{"formula": "vapor-phase HCl addition to WO2Cl2 producing WO(OH)Cl3", "xc": "ωB97X-D3(BJ)", "product H-Cl distance for the bond that was broken [Å]": 3.26, "Mayer bond order between the formerly bonded H and Cl atoms in the product": 0.00, "W-Cl distance in the product (new bond) [Å]": 2.30, "product Mayer bond order for the newly created W–Cl bond": 1.05, "H-O distance in the product (new bond) [Å]": 0.96, "product Mayer bond order for the newly created H–O bond": 0.93}
{"formula": "α-cristobalite SiO2(101) with 4.9 single silanols per nm²", "case": "C atom (in a molecule with no bond to the surface; bonded to N and 3 C; one of 2 alike) of intact adsorbed SiH2(NHtBu)2, coverage 0.61 per nm²", "xc": "HSE06 ΔSCF on r²SCAN+rVV10 geometries", "remark": "not checked against measurements", "core-level C 1s binding-energy shift (relative to C bonded to N and 3 C in gaseous SiH2(NHtBu)2) [eV]": 0.36}
{"formula": "the aqueous cleavage of the B-F bond of [B(OH)2F-F]⁻ by water (helped by HF)", "case": "3 further explicit waters, etchant at 1 mol/L, dissociative path", "xc": "DLPNO-CCSD(T)/CBS//B3LYP-D4 plus ωB97M-V/SMD solvation", "remark": "this method missed its lab check; the change with temperature is unreliable", "log₁₀(k_TST/s⁻¹) per bond (80 °C, [etchant] = 1 M)": 0.9}
{"formula": "reaction [Zr(C2O4)(OH)2(H2O)3] + C2H2O4 ⇌ [Zr(C2O4)2(H2O)4] + H2O in aqueous solution", "case": "ligand, in any protonation state: oxalate", "xc": "LC-ωPBE-D3(BJ)/SMD//B3LYP-D4 with no outer waters", "remark": "not checked against measurements, and ωB97M-V/SMD's mean absolute error on binding constants is 8.1 log units", "log K at 25 °C": 10.3}
{"formula": "the Σ13 (320)[001] symmetric tilt grain boundary in bcc Fe", "xc": "r2SCAN meta-GGA", "remark": "not checked against measurements; r2SCAN probably overstates its magnetism; may depend on the cell's size", "separation energy per unit area with respect to the crystal's relaxed free surfaces [J m⁻²]": 3.88}
{"formula": "HfO2/SiO2 gate stack on Si(001)", "case": "Si atom (bonded to 1 O at 1.66 Å and 3 Si at 2.33 to 2.43 Å; 5.1 Å from the defect's centre; 0.5 Å into the Si from the Si/SiO2 interface at the channel's upper face) at interstitial H (charge +1; 0.9 Å into the Si from the Si/SiO2 interface at the channel's upper face) in a stack", "xc": "r²SCAN ΔSCF on HSE06 geometries", "remark": "atoms' shifts narrowly missed their lab check; one small model of the interface; the frozen core made Si's shifts 12% too large in test molecules", "Si 2p binding energy shift with respect to the same atom without the defect [eV]": 0.26}
{"formula": "hydroxylated monoclinic HfO2(-111), with 2.3 terminal OH and 2.3 bridging OH per nm²", "case": "etch step *Hf + *OH + HF(g) + NH3(g) → *Hf-F + H2O(g) + NH3(g) (HF turning OH into H2O, with NH3 as the proton's relay), 1.31 nm² cell", "xc": "ωB97M-V//r²SCAN+rVV10", "remark": "not checked against measurements; no saddle was found; the barrier from the intact adsorbed state is unknown", "largest cumulative energy rise from any state to a later one on the reaction and desorption pathway [eV]": 1.85}
{"formula": "reaction CBr2I2(g) → CBr2I(g) + I(g)", "xc": "B2GP-PLYP-D3(BJ)//ωB97X-D3(BJ)", "remark": "not checked against measurements", "bond dissociation energy (BDE) at 0 K [eV]": 1.68}
{"formula": "amorphous Si3N4 with 4.3 NH2 and 4.3 NH per nm²", "case": "MoO2Cl2 adsorbed on a full inhibitor layer of phenol (bound by phenol → C6H5O* + H*; 1.7 per nm²), 1.16 nm² cell", "xc": "HSE06-D3(BJ)//r²SCAN+rVV10", "remark": "not checked against measurements; one patch of a glass that a learned potential made; the slab has a lower form", "adsorption energy of the intact molecule, negative when bound [eV]": -1.54}
{"formula": "h-boron nitride", "sg": "P6_3/mmc", "case": "nearest-neighbor v_B–O_N pair, at the measured lattice, charge -2, atom: B with 1 O at 1.37 Å and 2 N at 1.45 Å, 1.4 Å from the defect", "xc": "HSE06 ΔSCF on r²SCAN geometries", "remark": "such values missed their lab check, which had only other elements", "B 1s BE shift vs. pristine crystal [eV]": -0.58}
{"formula": "pristine Mo(110)", "case": "reaction CHO2* → H* + CO2 at a full inhibitor layer of HCOOH (bound by HCOOH → CHO2* + ½ H2; 7.2 per nm²), lateral cell area: 1.54 nm²", "xc": "transition-state theory on optB88-vdW//r²SCAN+rVV10", "remark": "r2SCAN+rVV10 missed its lab check on layers' densities and losses; a higher saddle may lie on the way", "log10(net TOF / s⁻¹) at 150 °C, without competing reactions": -4.2, "log10(net TOF / s⁻¹) at 250 °C, without competing reactions": -0.4, "log10(net TOF / s⁻¹) at 350 °C, without competing reactions": 2.0, "log10(net TOF / s⁻¹) at 450 °C, without competing reactions": 3.7}
{"formula": "the second transition state in the aqueous cleavage of the Si-C bond of Si(CH2SiH3)(OH)2-CH2SiH3 (a cluster model of SiC or SiCO) by F⁻", "case": "3 further explicit waters, etchant at 1 mol/L, associative path; at this point: Si-C breaks and H transfer", "xc": "ωB97M-V/SMD//B3LYP-D4", "Si(central)–C(leaving) Wiberg index": 0.15, "IAO charge on the central Si atom [e]": 1.84, "IAO partial charge of the leaving carbon atom [e]": -1.22}
{"formula": "an isolated pair of neutral Cu and I atoms", "case": "lowest electronic state found, spin-unrestricted", "xc": "scalar-relativistic r²SCAN", "⟨S**2⟩ at r = 2.2 Å": 0.00}
{"formula": "wurtzite GaN", "sg": "P63mc", "case": "Ca on Ga's site, charge -1, no free-carrier scattering, 1e20 defects/cm³, averaged over directions", "xc": "r²SCAN + T-matrix and Boltzmann transport", "remark": "this method missed its lab check on dopants that give free carriers; the defect's scattering is probably a little low", "lattice thermal conductivity κL at 200 K [W/(m·K)]": 186, "lattice thermal conductivity κL at 400 K [W/(m·K)]": 105, "lattice thermal conductivity κL at 600 K [W/(m·K)]": 75.1}
{"formula": "pair of neutral B and Mo atoms in vacuum", "case": "CM-frame energies, classical scattering off the repulsive wall of the lowest electronic state found", "xc": "scalar-relativistic LDA", "remark": "not checked against measurements", "momentum-transfer cross section at 100 eV [Å²]": 2.30, "momentum-transfer cross section at 300 eV [Å²]": 1.33, "momentum-transfer cross section at 1000 eV [Å²]": 0.606, "momentum-transfer cross section at 3000 eV [Å²]": 0.259}
{"formula": "the aqueous half-reaction [VO3Cl]²⁻ + H2O + H⁺ + e⁻ ⇌ [VOCl(OH)3]²⁻", "xc": "PBE0-D3(BJ)/SMD//B3LYP-D4 with 12 explicit outer waters", "remark": "the method's mean absolute error on like measurements is 0.19 V", "standard redox potential (vs. SHE) [V]": 0.47}
{"formula": "gaseous Si(CH2SiMe3)Cl3", "case": "name: trichloro(trimethylsilylmethyl)silane", "xc": "ωB97M-V without VV10//ωB97X-D3(BJ)", "remark": "not checked against measurements", "α_iso (static, electronic) [Å³]": 20.5}
{"formula": "the aqueous cleavage of the Sc-O bond of Sc(OH)2(H2O)-OSc(OH)2(H2O) (a cluster model of Sc2O3) by H3PO4", "case": "3 further explicit waters, etchant at 1 mol/L, a path on which the metal first binds the new group", "xc": "B3LYP-D4/C-PCM", "remark": "this method missed its lab check; the metal has fewer neighbors than in many solids, so may react far more easily than its film; the metal may hold too few waters; ωB97M-V's barriers on metals are below measured ones; forms with a further bridge, which can be much lower, were left out", "rise in G at 25 °C evaluated between the same two points as the ωB97M-V barrier [kJ/mol]": 50.4}
{"formula": "the transition state in the aqueous oxidation of the Ge-H bond of GeH(GeH3)2-H (a cluster model of germanium) by H2O2 with F⁻", "case": "3 further explicit waters, etchant at 1 mol/L, its parts already together, one-step oxidation; at this point: Ge-O forms, H-O forms, Ge-H breaks, O-O breaks and H transfer", "xc": "B3LYP-D4/C-PCM", "length of the Ge–H bond to the leaving group [Å]": 1.663, "imag. freq. (abs. value) [cm^-1]": 841, "internuclear distance of the nascent Ge–O bond [Å]": 2.948, "∠(forming bond, bond to LG) [°]": 9}
{"formula": "antipolar orthorhombic (Pbca) Hf0.5Zr0.5O2 with La on 6.25% of the cation sites and F on 3.12% of the anion sites", "case": "stress-free, one quasi-random Hf15Zr15La2O62F2 cell", "xc": "r²SCAN+rVV10", "remark": "not checked against measurements", "energy difference from the polar Pca2_1 phase, E − E(Pca2_1) [meV per formula unit]": -9.2}
{"formula": "pair of neutral Mg and Lu atoms in vacuum", "case": "lowest electronic state found, head-on collision, vs. center-of-mass energy", "xc": "scalar-relativistic r²SCAN", "remark": "not checked against measurements", "closest-approach distance at 1000 eV [Å]": 0.533, "closest-approach distance at 3000 eV [Å]": 0.3676}
{"formula": "α-Al2O3(0001) after fluorination, with 15.3 F atoms/nm² in bridge sites", "case": "O atom (bonded to F and 2 Al of the surface) of reacted atomic O (turned into FO (with F from the slab, on Al)), adsorbate coverage of 0.73 per nm²", "xc": "PBEsol ΔSCF on r²SCAN+rVV10 geometries", "remark": "its lab check passed, but had no case like this; other products may be lower; less sure, as electrons probably drifted into a level that the hole pulls down", "O 1s XPS binding energy referred to the vacuum level of the surface before adsorption and calibrated to a single measured peak [eV]": 540.39, "oxygen 1s core-electron binding energy shift (ΔCEBE) from the same level in the substrate [eV]": 2.17}
{"formula": "H abstraction from adsorbed cyclopentadiene by the Ru(0001) surface to form Cp(ads) and H(ads)", "xc": "RPBE//rev-vdW-DF2", "remark": "not checked against measurements", "energy of reaction with all species adsorbed separately [eV]": -0.59}
{"formula": "Ru(0001) (clean) vs. a-Ta2O5 (4.7 OH nm⁻²)", "case": "initial uptake of tricarbonyl(trimethylenemethane)ruthenium after the inhibitor trimethoxy(propyl)silane (100 Pa; a full layer wherever it stays), precursor supplied at 10 Pa", "xc": "transition-state theory on optB88-vdW//r²SCAN+rVV10 (no better than guessing on published processes)", "remark": "r2SCAN+rVV10 missed its lab check on sticking probabilities; first steps on ideal surfaces, not a film's selectivity; one patch of a glass that a learned potential made; the slab has a lower form; this approach missed its lab check on selectivity; uptake on Ru(0001) may be too high; uptake on Ta2O5 may be too high", "orders of magnitude by which uptake on Ru(0001) is faster than on Ta2O5 at 150 °C": 4.0}
{"formula": "the gas-phase dissociative electron attachment e⁻ + CrBr2 → CrBr⁻ + Br", "xc": "r²SCAN-D4//ωB97X-D3(BJ)", "remark": "not checked against measurements; a ground state's spin is unsure", "thermodynamic threshold energy at 0 K [eV]": 1.94}
{"formula": "hexagonal lanthanum(III) oxide", "sg": "P-3m1", "case": "nearest-neighbor v_O–v_La pair, charge -2, spin 1/2, on the O site with 4 La at a mean 2.39 Å, about Cs symmetry, nucleus: La with 6 O at 2.31 to 2.83 Å, with the most spin", "xc": "HSE06 hybrid DFT", "remark": "the isotropic part lacks core polarization", "smallest-magnitude principal value of the HFC tensor A(¹³⁹La) [MHz]": 353, "principal ¹³⁹La hyperfine coupling of second-largest magnitude [MHz]": 359, "¹³⁹La A-tensor principal component (largest in magnitude) [MHz]": 382}
{"formula": "reduced-density amorphous InGaZnO4 (ρ = 5.24 g cm⁻³)", "case": "H atom (neighbours In at 1.86 Å (which has 4 O), In at 1.94 Å (5 O); nearest O at 2.71 and 2.79 Å) at an O vacancy holding one H (charge +1; as H on metal; the missing O was bonded to 2 In and 1 Zn; nearest metals In at 2.0 Å, In at 2.1 Å, Zn at 2.2 Å, Zn at 3.1 Å and Ga at 3.2 Å)", "xc": "r2SCAN meta-GGA", "remark": "such values missed their lab check, which had only other elements; a learned potential made the glass", "²H quadrupole coupling constant C_Q [MHz]": 0.067, "asymmetry ηQ of the quadrupole coupling tensor": 0.05}
{"formula": "one Na atom on free-standing pristine monolayer 1T-PtSe2", "xc": "rev-vdW-DF2 on r²SCAN+rVV10 geometries", "remark": "not checked against measurements", "energy barrier for passing through the monolayer from the landing site [eV]": 3.79}
{"formula": "splitting of the silicon–nitrogen bond of SiF2-NH in the SiF2NH(SiH2NH)2 ring, a molecular model of silicon nitride, through H3O⁺-mediated acid hydrolysis in water", "case": "associative pathway, second alternative to the lowest one located, 3 additional explicit waters, etchant concentration 1 mol/L", "xc": "ωB97M-V/SMD//B3LYP-D4", "remark": "this method missed its lab check; rough, as a constrained structure stands in for a saddle; ωB97M-V's Si-N barriers are far below those from measured etch rates", "ΔG‡(25 °C, largest rise from reactants or any earlier minimum) [kJ/mol]": 67.5}
{"formula": "amorphous In2O3", "case": "O atom (neighbours In at 2.09 Å (which has 6 O), In at 2.15 Å (5 O), In at 2.17 Å (5 O), In at 2.22 Å (6 O)), melt-quench model no. 4, without defects", "xc": "r2SCAN meta-GGA", "remark": "not checked against measurements; a learned potential made the glass", "initial-state contribution to the O 1s binding energy shift from the average over O atoms in the defect-free film [eV]": 0.03}
{"formula": "otherwise H-covered Ge(001)-2×1, with its top layer of Si", "case": "band of the Si-Cl stretch of Cl bonded to Si (one mode per cell) at the reacting site before the step Cl* + H* → HCl(g) (with both atoms from the first of two neighbouring top atoms that aren't dimerised (SiH-Cl and SiH-H); each site atom also has an outer H), lateral cell size 2.6 nm²", "xc": "rev-vdW-DF2", "harmonic normal-mode frequency [cm^-1]": 503}
{"formula": "gas-phase dissociation ZrCp(OH)⁻ → Zr(OH)⁻ + Cp", "xc": "ωB97M-V//ωB97X-D3(BJ)", "remark": "not checked against measurements; a ground state's spin is unsure", "ΔE of dissociation at 0 K [eV]": 4.24}